Computed values

Compound  System  Method  Result
gas-phase reaction HfCpCl3 + cyclo[OSiH2OSiH2] → Hf(OSiH2OSiH2Cl)CpCl2  second reactant: a molecular model of a siloxane ring of two Si; surface modeled: silica  ωB97X-D3(BJ)  Hf-Cl distance (broken bond, in the product) 4.14 Å; Hf-Cl Mayer bond order (broken bond, in the product) 0.04; Hf-O distance (new bond in the product) 1.94 Å; Hf-O Mayer bond order (new bond in the product) 1.00; Si-Cl distance (new bond in the product) 2.06 Å; Si-Cl Mayer bond order (new bond in the product) 1.08
gaseous HfCl2(NH2)  name: amidodichlorohafnium  ωB97X-D3(BJ)  Hf-Cl distance (center to ligand) 2.347 Å; Hf-N distance 2.009 Å; Cl-Hf-Cl angle 128 degrees; Cl-Hf-N angle 116 degrees
gaseous HfCl2(OEt)⁻  singlet, anion of: dichloro(ethoxo)hafnium  ωB97X-D3(BJ)  Hf-Cl distance (center to ligand) 2.407 Å; Hf-O distance 1.919 Å; Cl-Hf-Cl angle 128 degrees; smallest Cl-Hf-O angle 115 degrees; largest Cl-Hf-O angle 117 degrees
HfCl4 + AlH3 → HfHCl3 + AlH2Cl (gas-phase ligand exchange)  -  ωB97X-D3(BJ)  Hf-Cl distance (reacting bond in the first reactant) 2.31 Å; Hf-Cl Mayer bond order (reacting bond in the first reactant) 1.17; Hirshfeld charge on the Hf in the first reactant 0.66 e; Al-H distance (reacting bond in the second reactant) 1.59 Å; Al-H Mayer bond order (reacting bond in the second reactant) 0.95; Hirshfeld charge on the Al in the second reactant 0.49 e
reactant complex of the gas-phase reaction HfCp2Cl2 + Si(OH)(CH3)(OSiH3)2 → Hf(OSi(CH3)(OSiH3)2)Cp2Cl + HCl  singlet; second reactant: a molecular model of a silanol beside a methyl; surface modeled: a low-k organosilicate  ωB97X-D3(BJ)  Hf-Cl distance (bond that the reaction breaks) 2.44 Å; Hf-Cl Mayer bond order (bond that the reaction breaks) 0.89; H-O distance (bond that the reaction breaks) 0.97 Å; H-O Mayer bond order (bond that the reaction breaks) 0.88; Hf-O distance (bond that the reaction forms) 4.34 Å; Hf-O Mayer bond order (bond that the reaction forms) 0.00
the reactant complex of the gas-phase reaction HfCpCl3 + Si(OH)(CH3)(OSiH3)2 → Hf(OSi(CH3)(OSiH3)2)CpCl2 + HCl  singlet; second reactant: a molecular model of a silanol beside a methyl; surface modeled: a low-k organosilicate  ωB97X-D3(BJ)  Hf-Cl distance (bond that the reaction breaks) 2.45 Å; Hf-Cl Mayer bond order (bond that the reaction breaks) 0.88; H-O distance (bond that the reaction breaks) 0.97 Å; H-O Mayer bond order (bond that the reaction breaks) 0.86; Hf-O distance (bond that the reaction forms) 2.29 Å; Hf-O Mayer bond order (bond that the reaction forms) 0.39
product complex of the gas-phase reaction HfCp2Cl2 + Si(NH2)3 → HfCp2Cl + SiCl(NH2)3  doublet; second reactant: a molecular model of a K centre, which is a threefold Si with an unpaired electron; surface modeled: silicon nitride  ωB97X-D3(BJ)  Hf-Cl distance (bond that the reaction breaks) 4.09 Å; Hf-Cl Mayer bond order (bond that the reaction breaks) 0.00; Si-Cl distance (bond that the reaction forms) 2.06 Å; Si-Cl Mayer bond order (bond that the reaction forms) 1.13
gaseous HfCl3(NiPr2)⁺  doublet, cation of: trichloro(diisopropylamido)hafnium  ωB97X-D3(BJ)  Hf-Cl distance (center to ligand) 2.291 Å; Hf-N distance 2.213 Å; smallest Cl-Hf-Cl angle 108 degrees; largest Cl-Hf-Cl angle 114 degrees; smallest Cl-Hf-N angle 106 degrees; largest Cl-Hf-N angle 111 degrees
transition state of the gas-phase reaction HfCpCl3 + Si(OH)2(OSiH3)2 → Hf(OSi(OH)(OSiH3)2)CpCl2 + HCl  singlet path; second reactant: a molecular model of a geminal silanol; surface modeled: silica  ωB97X-D3(BJ)  Hf-Cl distance (breaking bond) 2.83 Å; Hf-Cl Mayer bond order (breaking bond) 0.43; H-O distance (breaking bond) 1.46 Å; H-O Mayer bond order (breaking bond) 0.16; Hf-O distance (forming bond) 2.04 Å; Hf-O Mayer bond order (forming bond) 0.73
pre-reactive complex for the protonolysis reaction HfCl4 + HCOOH → Hf(HCOO)Cl3 + HCl in the gas phase  singlet  ωB97X-D3(BJ)  Hf-Cl distance (bond that the reaction breaks) 2.41 Å; Hf-Cl Mayer bond order (bond that the reaction breaks) 0.89; H-O distance (bond that the reaction breaks) 0.99 Å; H-O Mayer bond order (bond that the reaction breaks) 0.88; Hf-O distance (bond that the reaction forms) 2.27 Å; Hf-O Mayer bond order (bond that the reaction forms) 0.34
abstraction reaction HfCl4 + SiH3 → HfCl3 + SiH3Cl in the gas phase  -  ωB97X-D3(BJ)  Hf-Cl distance (reacting bond in the first reactant) 2.31 Å; Hf-Cl Mayer bond order (reacting bond in the first reactant) 1.17; Hirshfeld charge on the Hf in the first reactant 0.66 e
gas-phase reaction HfCl4 + SiF(OSiH3)3 → HfCl3F + SiCl(OSiH3)3  second reactant: a molecular model of a fluoride; surface modeled: silica  ωB97X-D3(BJ)  Hf-Cl distance (reacting bond in the first reactant) 2.31 Å; Hf-Cl Mayer bond order (reacting bond in the first reactant) 1.17; Hirshfeld charge on the Hf in the first reactant 0.66 e; Si-F distance (reacting bond in the second reactant) 1.58 Å; Si-F Mayer bond order (reacting bond in the second reactant) 1.22; Hirshfeld charge on the Si at the reaction site in the second reactant 0.63 e
reactant complex of the gas-phase reaction HfCp2Cl2 + SiH3OSiOSiH3 → Hf(SiCl(OSiH3)2)Cp2Cl  singlet; second reactant: a molecular model of a twofold Si, which is a silylene; surface modeled: silica  ωB97X-D3(BJ)  Hf-Cl distance (bond that the reaction breaks) 2.44 Å; Hf-Cl Mayer bond order (bond that the reaction breaks) 0.85; Hf-Si distance (bond that the reaction forms) 4.05 Å; Hf-Si Mayer bond order (bond that the reaction forms) 0.08; Si-Cl distance (bond that the reaction forms) 2.92 Å; Si-Cl Mayer bond order (bond that the reaction forms) 0.17
gaseous HfCl2(OH)2⁺  doublet, cation of: dichlorodihydroxohafnium  ωB97X-D3(BJ)  Hf-Cl distance (center to ligand) 2.430 Å; Hf-O distance (center to ligand) 1.871 Å; Cl-Hf-Cl angle 67 degrees; Cl-Hf-O angle 116 degrees; O-Hf-O angle 117 degrees
HfF4 + AlCl3 → HfClF3 + AlCl2F (gas-phase ligand exchange)  -  ωB97X-D3(BJ)  Hf-Cl distance (new bond in the first product) 2.34 Å; Hf-Cl Mayer bond order (new bond in the first product) 1.08; Hirshfeld charge on the Hf in the first product 0.96 e; Al-F distance (new bond in the second product) 1.64 Å; Al-F Mayer bond order (new bond in the second product) 1.15; Hirshfeld charge on the Al in the second product 0.64 e
gas-phase silylation TS for HfCl4 + SiH2Cl2 → Hf(SiHCl2)Cl3 + HCl  singlet path  ωB97X-D3(BJ)  Hf-Cl distance (breaking bond) 2.65 Å; Hf-Cl Mayer bond order (breaking bond) 0.48; H-Si distance (breaking bond) 2.05 Å; H-Si Mayer bond order (breaking bond) 0.20; Hf-Si distance (forming bond) 2.77 Å; Hf-Si Mayer bond order (forming bond) 0.54
gaseous HfCl(NH2)2  name: diamidochlorohafnium  ωB97X-D3(BJ)  Hf-Cl distance 2.368 Å; Hf-N distance (center to ligand) 2.027 Å; smallest Cl-Hf-N angle 122 degrees; largest Cl-Hf-N angle 123 degrees; N-Hf-N angle 115 degrees
the reactant complex of the gas-phase reaction HfCpCl3 + SiH3OH → Hf(OSiH3)CpCl2 + HCl  singlet; second reactant: a molecular model of a lone silanol, in its smallest model; surface modeled: silica  ωB97X-D3(BJ)  Hf-Cl distance (bond that the reaction breaks) 2.44 Å; Hf-Cl Mayer bond order (bond that the reaction breaks) 0.90; H-O distance (bond that the reaction breaks) 0.97 Å; H-O Mayer bond order (bond that the reaction breaks) 0.89; Hf-O distance (bond that the reaction forms) 2.30 Å; Hf-O Mayer bond order (bond that the reaction forms) 0.36
gaseous HfCl3(OEt)  -  PBE0-D3(BJ)  Hf-Cl distance (centre to ligand) 2.327 Å; Hf-O distance (centre to ligand) 1.858 Å; intrinsic atomic orbital charge on the central Hf 1.32 e; Bader charge on the central Hf 2.49 e
the gas-phase reaction HfCl4 + Si(OH)(OSiH3)3 → Hf(OSi(OSiH3)3)Cl3 + HCl  second reactant: a molecular model of a lone silanol; surface modeled: silica  ωB97X-D3(BJ)  Hf-Cl distance (reacting bond in the first reactant) 2.31 Å; Hf-Cl Mayer bond order (reacting bond in the first reactant) 1.17; Hirshfeld charge on the Hf in the first reactant 0.66 e; H-O distance (reacting bond in the second reactant) 0.96 Å; H-O Mayer bond order (reacting bond in the second reactant) 0.93